DFT results

- AlZn16Na2 [No. 160]: DFT (r2SCAN) volume 16 Å³/atom
- CuPt7 [No. 225]: the bands' velocities (r²SCAN, with PBEsol's spin-orbit correction) plasma energy in r2SCAN 6.12 eV
- (221)-oriented L12 AgCu3 surface: DFT (r2SCAN) work function 4.5 eV
- Ag3TaTe4 [P-43m]: DD-r²SCANH with spin-orbit coupling calculated band gap 2.0 eV
- ScCuBaTe3 [No. 63]: DFT (r2SCAN) magnetic moment 0.0 μB/atom
- ordered BiTe0.5Se2.5 [No. 11]: r²SCAN+D4 formation energy -0.2 eV/atom
- (02-21)-oriented rhombohedral GeSe surface: r²SCAN+D4 surface energy 0.5 J/m2
- Zn3Rb2SiP4 [No. 72], temperature: 300: r²SCAN+rVV10 lattice thermal conductivity along c at 300 K by the Boltzmann equation in r2SCAN 1.54 W/(m K)
- MnCu4In [P63mc]: r²SCAN+DMFT at 600 K with a fixed double counting, paramagnetic, with an assumed rate for phonons resistivity at 600 K by DMFT 110 μΩ cm, paramagnet's Seebeck coefficient at 600 K by DMFT 35 μV/K
- SnSc2Sb [No. 166]: DFT (r2SCAN) formation energy -0.8 eV/atom
- D022 VAl3 [I4/mmm]: r²SCAN, with independent particles film's extinction coefficient k at 193 nm 3.26, film's refractive index n at 193 nm 1.09, thickness for an optical density of 3 at 193 nm 33 nm
- Sn5Ir3 [No. 14]: DFT (r2SCAN) formation energy -0.2 eV/atom
- zircon-type HfSiO4: DFT (r2SCAN) density 6.95 g/cm³, energy above competing phases -40 meV/atom, cohesive energy 7.18 eV/atom [experiment: density = 7 g/cm³ (tetragonal, 298 K)]
- InYSe3 [No. 36]: HSE06+D3 magnetic moment 0.0 μB/atom
- (103)-oriented Hf2Si surface [No. 140]: r²SCAN+rVV10 work function 3.9 eV
- CdAgK [No. 44]: DFT (r2SCAN) logarithmic mean energy of the phonons that couple in r2SCAN 7.2 meV, product of λ and the phonons' mean square energy in r2SCAN 23 meV²